Computed values

monoclinic BiSr2SbO6 in C2/m | PBEsol | average Sr-site bond length (12 nearest neighbors) 2.994 Å